{"formula": "fourth intermediate in the aqueous cleavage of the In-P bond of In(OH)2(H2O)-PH2 (a cluster model of InP) by acetic acid", "case": "3 further explicit waters, etchant at 1 mol/L, a path on which the metal first binds the new group; at this point: with the bond whole and a new group other than water on the metal", "xc": "B3LYP-D4/C-PCM", "In(central)–P(leaving) bond length [angstrom]": 2.732}